Compound & Symmetry & Method & Result & experiment \\
\hline
K$_2$S$_2$O$_6$ & P-3m1, #164 & PBE & ρ$_{calc}$ 2.30 g/cc; E$_{coh}$ per atom 4.27 eV/atom & K2S2O6 (P321): density = 2.278 g/cm³ (trigonal) \\
EuAuCd & Pnma, #62 & PBE & ρ$_{calc}$ 10.05 g/cc; energy relative to competing phases -35 meV per atom; E$_{coh}$ per atom 2.56 eV/atom; total density of states (TDOS) at E$_F$ 0.81 per eV per atom & - \\